We ran r2SCAN on YScAsSe (space group R3m) and found that its cell length a is 3.916 angstrom and its length of lattice vector c is 20.50 angstrom.
When Ag10FeCu5 (space group Cm) (two dopants in close proximity) is calculated with LDA (remark: doubtful: it includes the strain energy of another functional's geometry), the pair interaction energy E_int (negative values indicate attraction) is -0.632 eV.
When Hg4Si3GeS4 (space group Cm) is calculated with PBEsol, the mean atomic volume is 21 Å^3/atom.
We ran r2SCAN on S_Hg (q = 0) in HgS (space group P42/mnm) (periodic cell with 32 atoms) and found that its mean radial shift ⟨Δr⟩ of the defect's first neighbours (negative if inward) is 0.075 angstrom and its largest host-atom relaxation distance is 0.441 angstrom.
We ran PBEsol on v_Pd (q = 0) (site 4 of 5) in NbPd12Sn3 (space group P4/mmm) (periodic cell with 32 atoms) and found that its DOS near EF (about ±0.4 eV) is 0.395 states/eV per atom.
When In7As5Sb2 (space group Immm) is calculated with vdW-DF3-opt1, the DOS near EF (about ±0.4 eV) is 0.534 states/eV per atom.
We ran r2SCAN on a neutral F vacancy (next to 6 F and 3 Y) in YF3 (space group P-3c1) (24-atom cell) and found that its total spin moment ms of the cell is 1 μ_B and its largest local spin magnetic moment μ_spin is 0.091 μ_B.
We ran BEEF-vdW on v_Cl (q = 0) in BeCu2Cl4 (space group I-42m) (periodic cell with 35 atoms) and found that its total spin moment ms of the cell is 0.998 μ_B and its largest local spin magnetic moment μ_spin is 0.133 μ_B.